Computed values

Crystal; Space group; Case; Theory; Remark; Result
rutile CrO2; P42/mnm; Fe substituting for Cr, 25% Fe; PBEsol; -; "density of states N(E) averaged over approximately E_F ± 0.4 eV 0.589 states/eV per atom; degree of spin polarisation around E_F 3.71 %; total spin magnetic moment of the cell 6.459 Bohr magnetons; maximum site-projected spin moment 1.888 Bohr magnetons"
hexagonal Ru3LaB2; P6/mmm, #191; Y substituting for La, 16.7% Y doping; PBE; -; density of states N(E) averaged over approximately E_F ± 0.4 eV 0.723 states/eV per atom
Ru2CoNiAl4; Cmmm; Ir substituting for Ru, 12.5% Ir; PBEsol; -; density of states N(E) averaged over approximately E_F ± 0.4 eV 0.458 states/eV per atom
ZrTiSi4; C2/m; -; r2SCAN; -; density of states N(E) averaged over approximately E_F ± 0.4 eV 0.278 states/eV per atom
rhombohedral SnZnAs2; R3m, #160; Se substituting for As (next to 1 Sn and 3 Zn), 12.5% Se doping; LDA; doubtful; density of states N(E) averaged over approximately E_F ± 0.4 eV 0.174 states/eV per atom
In3AlSb3As; Pmmm; -; PBEsol; -; density of states N(E) averaged over approximately E_F ± 0.4 eV 0.508 states/eV per atom
Cu3Au-type LiAu3; -; -; PBEsol; doubtful; density of states N(E) averaged over approximately E_F ± 0.4 eV 0.235 states/eV per atom
orthorhombic Ti2Zr3HfN6; Amm2, #38; -; r2SCAN; -; density of states N(E) averaged over approximately E_F ± 0.4 eV 0.355 states/eV per atom
orthorhombic NiFeB2; Pmc21, #26; -; PBEsol; -; density of states N(E) averaged over approximately E_F ± 0.4 eV 0.443 states/eV per atom
OsNi3B4; Pm; -; PBE; -; density of states N(E) averaged over approximately E_F ± 0.4 eV 0.370 states/eV per atom
Ti2CGe MAX phase; -; Zr substituting for Ti, 1/16 substitution; PBE; doubtful: the average over energy may be far from the value at the Fermi level itself, and can even change the other way; density of states N(E) averaged over approximately E_F ± 0.4 eV 0.419 states/eV per atom
fcc Co; -; substitutional Fe impurity, 1/27 substitution; PBEsol; -; "density of states N(E) averaged over approximately E_F ± 0.4 eV 1.115 states/eV per atom; degree of spin polarisation around E_F -60.41 %; total spin magnetic moment of the cell 45.12 Bohr magnetons; maximum site-projected spin moment 2.546 Bohr magnetons"
WNbS4; -; isolated sheet; PBEsol; -; density of states N(E) averaged over approximately E_F ± 0.4 eV 0.437 states/eV per atom
tetragonal In2BP2As; I-4m2, #119; neutral As-on-B antisite, 30-atom simulation cell; PBE; doubtful; density of states N(E) averaged over approximately E_F ± 0.4 eV 0.228 states/eV per atom
RuB2; Pmmn; Au substituting for Ru, 1 in 8; rev-vdW-DF2; -; density of states N(E) averaged over approximately E_F ± 0.4 eV 0.355 states/eV per atom
tetragonal Nb2Ti2CN3; I4/mmm, #139; -; PBE; -; density of states N(E) averaged over approximately E_F ± 0.4 eV 0.419 states/eV per atom